Simulation summary

When the etch step (*N)2GeF2 + HF(g) → (*N)GeF3···*NH (HF adding across the Ge-N back bond; once the site has reacted with 1 HF; Ge in place of the reacting Si atom; the site also has a dative bond to *NH2) on β-Si3N4(0001) with 6.0 NH2 and 6.0 NH per nm² (1.50 nm² cell) is calculated with HSE06-D3(BJ)//r2SCAN+rVV10 (remark: not checked against measurements), the E<sub>ads</sub> of the reactant prior to reaction (more negative = stronger binding) is -0.86 eV, the energy of reaction, separated reactants to product is -0.44 eV and the E<sub>rxn</sub> at the lowest-energy site found, separated reactants → product is -0.57 eV.
When Zn diffusion along the coincidence interface of Cu(111) with β-Si3N4(0001) (matched at 9:1 surface cells, rotated by 0°, Si3N4 strained by -0.3% and -0.3%) is calculated with r²SCAN (remark: this method missed its lab check; an idealized interface), the solute segregation energy from the preferred site in bulk copper (negative for binding) is -0.11 eV.
We ran r²SCAN on lanthanum diffusion via vacancies in vanadium nitride VN (P-6m2, No. 187) (substituting for V, as a complex with a vacant V site) (remark: not checked against measurements; a structure wasn't relaxed in its final electronic state; activation energies built on it missed their lab check) and found that its activation energy for migration within the (001) plane is 3.44 eV, its E<sub>m</sub> (3D), upper bound is 3.95 eV and its highest saddle-point energy for solute jumps, relative to the most stable solute–vacancy pair is 0.93 eV.
When randomly placed Mo atoms on Ni sites in NiSi (Pnma) (6.2 per 100 lattice sites, or 12% of the Ni sites) is calculated with GGA-PBEsol (remark: a cell changed shape, which a film might not allow), the electronic density of states at the Fermi energy, N(E<sub>F</sub>) is 0.33 states/(eV atom).
We ran HSE06 ΔSCF on r2SCAN+rVV10 geometries on a surface O atom (bonded to Hf, and to W of the adsorbate; 0.1 Å above the adsorbate-free surface's top heavy atom) beside reacted WCl6 (split into Cl5W (on Hf and O) and Cl (on Hf)) on amorphous HfO<sub>2</sub> bearing 6.7 OH groups per square nanometer (adsorbed at an areal density of 0.84/nm²) (remark: its lab check passed, but had no case like this; one small patch, and a learned potential made the glass; other products may be lower; less sure, as electrons probably drifted into a level that the hole pulls down) and found that its O 1s core-level binding energy (CLBE, from the surface's pre-adsorption vacuum level, aligned to one measured peak) is 536.44 eV and its E<sub>B</sub>(O 1s) − E<sub>B</sub>(substrate O 1s) is 2.09 eV.
When the hydrogen–germanium complex (H<sub>i</sub>–Ge<sub>Y</sub>) in cubic Y<sub>2</sub>O<sub>3</sub> (Ia-3, No. 206) (charge -1, spin 1/2, on the Y site with 6 O at a mean 2.28 Å, about C1 symmetry, nucleus: Y with 6 O at 2.13 to 2.37 Å, 3.42 Å from the atom with the most spin) is calculated with HSE (remark: this charge is never the stable one; the isotropic part lacks core polarization), the ⁸⁹Y principal hyperfine coupling constant (smallest in magnitude) is -2.77 MHz, the intermediate-magnitude principal value of the ⁸⁹Y hyperfine tensor is -3.03 MHz and the ⁸⁹Y principal hyperfine coupling constant (largest in magnitude) is -6.24 MHz.
We ran TASK on r2SCAN geometries on MgZnO<sub>2</sub> (Pmc2₁) containing 6.6×10²⁰ cm⁻³ In dopants on Zn sites (In occupancy of 3.12% of the Zn sites) (ordered alloy supercell, periodic charge-neutral doping, pristine r2SCAN lattice constants, SOC not included) (remark: not checked against measurements) and found that its calculated band gap of the pristine host is 3.782 eV.
We ran optB86b-vdW on r2SCAN geometries on iridium diffusion via vacancies in cobalt silicide CoSi<sub>2</sub> (Fm-3m, No. 225) (initial configuration Ir on Si site plus V(Si), ground-state pair has Ir shifted to the Co site) (remark: the same calculation in r2SCAN missed its lab check; an upper bound; a lower path may be missing) and found that its E<sub>a</sub> for diffusion at constant c<sub>v</sub> is 1.57 eV.
When the hydrogen–magnesium complex (H<sub>i</sub>–Mg<sub>Al</sub>) in aluminum nitride AlN (N↑ − N↓ equivalent to 1 μB at q = +1 and 0 μB at q = 0) is calculated with r²SCAN (remark: one charge would lose its carrier to a band), the mass-weighted atomic displacement between the relaxed +1 and 0 charge states is 0.59 amu^½ Å and the largest shift in atomic position between the relaxed +1 and 0 charge states is 0.06 Å.
We ran r²SCAN on C on B's site next to a vacancy of B in h-BN (P63/mmc) (at the measured lattice, charge -2, C1 symmetry, local vibrational mode: the only one, mainly a stretch of N-C) and found that its KE(defect C)/KE(mode) is 0.45, its squared amplitude of the normalised mass-weighted eigenvector on one N atom at a distance of 1.28 Å from the defect C is 0.36 and its inclination to the c axis of the motion of the carbon atom in the defect is 85 °.
We ran GGA-PBEsol on the band of the skeletal bend at N bonded to two C and Sn (mixed with the Sn-N stretch of N bonded to two C and Sn; skeletal bend at Sn bonded to three N and O; one mode per cell) at the reacting site after the step O-SiMe3* + Sn(NMe2)4 → O-Sn(NMe2)3* + SiMe3(NMe2) (earlier: SiMe3(NMe2) binds at O-H and loses NMe2 as HNMe2) on Q³ α-cristobalite SiO<sub>2</sub>(101) surface (4.9 SiOH nm⁻²) (in-plane cell area of 1.6 nm²) (remark: not checked against measurements; the product may have lower forms; rough, from few k-points) and found that its absolute IR intensity A per cell (E ∥ surface, both directions summed) is 2.0 km/mol.
When an ordered monolayer of the carboxylic acid C7H5F9O2 (R-COOH → RCOO* + ½ H2, R = 1H,1H,2H,2H-perfluorohexyl) on clean Rh(111) (grafting density 3.22 molecules/nm², 2 per simulation cell) is calculated with optB88-vdW on rev-vdW-DF2 geometries (remark: this kind of calculation missed its lab check; such changes were mostly too negative; noisy by about 0.05 eV), the change in work function after coating (Δφ) is 0.59 eV.
We ran rev-vdW-DF2 on the formation of Al(CH<sub>3</sub>)<sub>2</sub>* and H* from AlH(CH<sub>3</sub>)<sub>2</sub>* on the Al/Ir-terminated IrAl(110) slab with CH<sub>3</sub> preadsorbed at a surface density of 7.8 nm⁻² (in-plane cell area 1.02 nm²) (remark: this method puts whole depositions too far uphill; an adsorbed state may be short-lived) and found that its ΔE of reaction with adsorbates at infinite separation is -0.50 eV.
When the bond-breaking step CH<sub>3</sub>CH(CH<sub>3</sub>)OH* → CH<sub>3</sub>CH(CH<sub>2</sub>)OH* + H* on bromine-precovered molybdenum (110), 5.3 Br nm⁻² (in-plane cell area 1.12 nm²) is calculated with rev-vdW-DF2 (remark: this method missed its lab check on clean surfaces' barriers; the layer rearranges into a higher form than its reference, and a lower one may exist), the transition-state energy relative to the adsorbed reactant is 0.90 eV.
When the gas-phase ligand exchange Co(tmeda)Cl2 + Al(CH3)3 → Co(tmeda)(CH3)Cl + Al(CH3)2Cl (tmeda: tetramethylethylenediamine) is calculated with collision-limit rate theory on r2SCAN-D4//ωB97X-D3(BJ) (remark: not checked against measurements; no saddle was found, and the real rate may be far lower), the upper limit to log₁₀ k at 100 °C (high-pressure limit, k in cm³ molecule⁻¹ s⁻¹) is -12.2, the upper limit to log₁₀ k at 200 °C (high-pressure limit, k in cm³ molecule⁻¹ s⁻¹) is -11.4, the upper limit to log₁₀ k at 300 °C (high-pressure limit, k in cm³ molecule⁻¹ s⁻¹) is -10.9 and the upper limit to log₁₀ k at 400 °C (high-pressure limit, k in cm³ molecule⁻¹ s⁻¹) is -10.5.
We ran r²SCAN on interstitial O near the interface of amorphous HfO2 on amorphous In2O3 (6.8 Å into the amorphous In2O3 from interface 1, bonded to 1 In + 2 O at charge +2, bonded to 4 In at charge -2, Fermi level at the VBM of amorphous In2O3, against O2 molecules) (remark: one site in one model; includes a wider rearrangement of the stack; its depth differs with its charge; not checked against measurements) and found that its E^f (q = -2) is 3.40 eV.